Calculated properties

Formula; Case; Method; Remark; Bond distance R(C–H) [Å]; Δz above the uppermost heavy atom of the adsorbate-free surface [Å]
amorphous SiO2 with 4.1 OH per nm²; "C atom (in C16H41HfN4; bonded to 3 H and C; C-C 1.53 Å; one of 7 alike) of reacted Hf(NEt2)4 (turned into C16H41HfN4 (with H from the slab, on O)), coverage 0.34 per nm²"; r²SCAN+rVV10; "one small patch, and a learned potential made the glass; the surface is metastable, as it has a lower form; other products may be lower"; 1.09; 3.2